According to DFT-PBEsol, a (110) film of AuHf2 (thickness t ≈ 9 Å) has a lattice parameter a of 4.538 Å, a lattice constant b of 11.55 Å, an average nearest-neighbor distance of 2.862 Å and a thickness excluding van der Waals radii of 6.685 Å.
According to DFT-PBE, Co3NiSi8 (Pm-3m) has a lattice parameter a of 5.368 Å.
According to DFT-PBE, FePt3 (#123) has a lattice parameter a of 3.921 Å and a c-axis lattice parameter of 3.878 Å.
According to DFT-PBE, ordered PbZr0.5Ti0.5O3 (#38) has a lattice parameter a of 4.014 Å, a lattice constant b of 8.007 Å, a c-axis lattice parameter of 8.983 Å, a density of 7.471 g/cm³, an average nearest-neighbor distance of 2.034 Å and a minimum nearest-neighbour distance of 1.747 Å.
At the DFT-r2SCAN level, Si substituting for Ga in FeGa (Pm-3m) (1 in 16) shows a lattice parameter a of 2.933 Å, a mean distance between the dopant and its 8 nearest neighbours of 2.379 Å and a relative change in volume per atom of -0.265 %.
According to DFT-r2SCAN, an O atom occupying a N lattice site (O_N) (next to 3 Hf and 3 Nb) in ordered Hf0.75Zr0.25NbN2 (#187) (substitution level 1/16) has a lattice parameter a of 6.084 Å, a c-axis lattice parameter of 5.581 Å, a mean distance between the dopant and its 6 nearest neighbours of 2.283 Å and a relative change in volume per atom of 0.208 %.
According to DFT-r2SCAN, Cs2BrI (P4/mmm) has a lattice parameter a of 4.468 Å, a c-axis lattice parameter of 8.956 Å, a density of 4.390 g/cm³, an average nearest-neighbor distance of 3.838 Å and a minimum nearest-neighbour distance of 3.802 Å.
According to DFT-PBE, a Ba atom occupying a Rb lattice site (Ba_Rb) (17-fold site) in Sn2Au7Rb4 (#166) (substitution level 1/8) has a lattice parameter a of 6.906 Å, a c-axis lattice parameter of 29.82 Å, a mean distance between the dopant and its 17 nearest neighbours of 3.906 Å and a relative change in volume per atom of -0.538 %.
At the DFT-PBEsol level, a Cl atom occupying a S lattice site (Cl_S) (next to 3 Cd and 3 Mg) in ordered Mg0.5Cd0.25Zn0.25S (#166) (25% Cl substitution) shows a lattice parameter a of 3.623 Å, a c-axis lattice parameter of 42.69 Å, a mean distance between the dopant and its 6 nearest neighbours of 3.038 Å and a relative change in volume per atom of 14.77 %.
Measurements on Pb2Ag5O6 (P-31m) find a = 5.932, c = 6.41 Å. At the DFT-r2SCAN level, Pb2Ag5O6 (#162) shows a lattice parameter a of 5.959 Å and a c-axis lattice parameter of 6.466 Å.
According to PBE+D3(BJ), ordered ZrNCl0.5Br0.5 (#160) has a lattice parameter a of 3.619 Å, a c-axis lattice parameter of 28.36 Å, a density of 5.047 g/cm³, an average nearest-neighbor distance of 2.362 Å and an average layer-to-layer distance of 9.454 Å.
According to DFT-PBEsol, NbTa3C3 (#8) has a lattice parameter a of 5.384 Å, a lattice constant b of 3.107 Å, a c-axis lattice parameter of 10.32 Å, a density of 13.12 g/cm³, an average nearest-neighbor distance of 2.183 Å and an average distance from Ta to its 3 nearest neighbors of 2.181 Å.